First-principles data

crystal; symmetry; system; theory; remark; result
Rh2GdSi2; I4/mmm, No. 139; -; r2SCAN; -; net spin moment 0.00 Bohr magnetons per atom
CoVK2As2; P-4m2, No. 115; -; r2SCAN; -; ΔEf -0.47 eV/atom
ZnPt5Mn2; P4mm, No. 99; -; r2SCAN; -; "E_compound − E_competing phases 63 meV atom⁻¹; N(EF) 0.32 per eV per atom"
PtLi2H6; Fm-3m, No. 225; -; PBEsol; -; ΔEf -0.43 eV/atom
AgC4N3; Ima2; -; r2SCAN; -; net spin moment 0.00 Bohr magnetons per atom
Y2Br3; C2/m, No. 12; -; r2SCAN+rVV10; -; E_compound − E_competing phases -14 meV atom⁻¹
Ni4LaSi; Cmmm, No. 65; double counting: fixed, kelvin: 600; PBEsol+DMFT at 600 K with a fixed double counting, paramagnetic; -; "Eg (DMFT, paramagnetic) 0.0 eV; DFT+DMFT mass enhancement factor 1.3; linear specific-heat coefficient γ (DMFT, per f.u.) 11.8 mJ/(mol K²); largest persistent on-site moment along one axis in the paramagnetic DMFT solution 0.1 Bohr magnetons; highest DMFT-calculated instantaneous local moment along the quantization axis 1.01 Bohr magnetons"
HoPt4; I4/m; -; r2SCAN; 4f moments left out; net spin moment 0.00 Bohr magnetons per atom
beta-ZrNBr; -; -; r2SCAN+rVV10; -; "calculated difference between the minimum direct gap and the fundamental band gap of the freestanding monolayer 0.41 eV; single-layer E_vac − E_VBM (E_vac − EF for a metal) 6.59 eV; vacuum level difference across the freestanding monolayer 0.00 eV; calculated Eg(monolayer) − Eg(bulk) 0.21 eV; total magnetic moment per area of an isolated single layer 0 μB per nm²"
MoCl3; Pmmn, No. 59; -; r2SCAN; -; "largest local moment 1.78 Bohr magnetons; saturation magnetisation μ_0M_s 0.00 T; energy by which FM order is favored over the best competing order -577 meV per magnetic atom"
CrOF; P4_2/mmc, No. 131; -; r2SCAN+rVV10; -; mean atomic volume 11.7 A^3/atom
CdAg2GeS4; I-42m, No. 121; -; r2SCAN; -; mean atomic volume 23.0 A^3/atom
PaCsSe3; Pm-3m, No. 221; -; PBEsol; -; fraction of the positive thermal expansion canceled by negative-Grüneisen modes at 300 K (PBEsol) 42 %
Ni4LaSrP4; P4/mmm, No. 123; ISPIN = 1; r2SCAN; -; incompressibility 95 GPa
Pr3MgBi5; P63/mcm; -; r2SCAN; -; mean atomic volume 30.2 A^3/atom
(S4)(AsF6)2; C2/m; -; r2SCAN; -; "ρ_calc 2.85 g/cm3; E_compound − E_competing phases 14 meV atom⁻¹; E_coh per atom 3.32 eV/atom"
LiHF2; R-3m, No. 166; -; AFQMC on cohesion (with the RPA's size correction); -; "atomisation energy per atom calculated with AFQMC 3.91 eV/atom; proportion of the cohesion energy arising from correlation effects 29 %"
AlMn3C; Pm-3m, No. 221; ISPIN = 1; r2SCAN; -; "shear modulus 73 GPa; Young's modulus of elasticity 200 GPa"
TaCu2S4; I-42m, No. 121; -; r2SCAN+rVV10; the magnetic order is undecided; net spin moment 0.00 Bohr magnetons per atom
Rh3Na2Se6; C2/m, No. 12; -; r2SCAN; -; calculated band-gap energy 0.00 eV
Si3O6N; Cmc2_1, No. 36; -; r2SCAN; -; net spin moment 0.00 Bohr magnetons per atom
Pd3FeH; Pm-3m, No. 221; -; r2SCAN; -; mean atomic volume 12.1 A^3/atom
PdCoLiF6; Cmmm, No. 65; -; r2SCAN; -; "ρ_calc 4.57 g/cm3; E_compound − E_competing phases 22 meV atom⁻¹; E_coh per atom 3.89 eV/atom"
Ba2NiNbO6; R-3m; -; r2SCAN; -; "ρ_calc 6.25 g/cm3; E_compound − E_competing phases 26 meV atom⁻¹; E_coh per atom 5.91 eV/atom"